Calculated properties

Crystal  Space group  Method  Remark  ΔEf [eV per atom]
Cd3HgTl4Cl4  I-42m  PBEsol  -  -0.53
AgAlS2  R-3m  vdW-DF2  -  -0.91
Na2AgI3  Immm  LDA  doubtful: it includes the strain energy of another functional's geometry  -1.11
V2GeO  R3m  PBEsol  -  -0.99
BaSr2In3Sn3H3  R3  rSCAN  doubtful: it includes the strain energy of another functional's geometry  -0.51
SrAg2Al2  I4/mmm  WC  -  -0.29
ZrPtSe3Te  P3m1  OFR2  doubtful: it includes the strain energy of another functional's geometry  -0.93
Mg2PtZn3  R-3m  SCAN+rVV10  -  -0.56